Computed values

* MgAu$_{2}$O$_{6}$ (P-31m): r2SCAN+rVV10 volume per atom 11.9 Å3/atom
* PbSnO$_{2}$ (Imma): r2SCAN+rVV10 volume per atom 18.6 Å3/atom
* ordered Rb$_{0.2}$Li$_{0.8}$Br (C2): DFT-r2SCAN volume per atom 28.8 Å3/atom
* Ta$_{3}$B$_{8}$ (P6/mmm): DFT-r2SCAN volume per atom 9.6 Å3/atom
* Rb$_{2}$Mn$_{3}$S$_{4}$ (P1): r2SCAN+rVV10 volume per atom 23.9 Å3/atom
* Cs2BaSnF6 (R3): DFT-r2SCAN volume per atom 22.4 Å3/atom
* Eu$_{2}$Lu$_{4}$Zn$_{3}$Al$_{3}$ (I4/mmm): DFT-r2SCAN volume per atom 22.9 Å3/atom
* SrIF (P4/nmm): PBE0 volume per atom 29.1 Å3/atom
* YbCuBi (P6$_{3}$mc): DFT-r2SCAN volume per atom 23.1 Å3/atom
* Mn$_{3}$CrO$_{6}$ (P1): r2SCAN+U volume per atom 10.2 Å3/atom
* ThFe$_{8}$Al$_{4}$ (I4/mmm): DFT-r2SCAN volume per atom 14.3 Å3/atom
* Ta5Co8Ga3 (Pm-3m): DFT-r2SCAN volume per atom 13.4 Å3/atom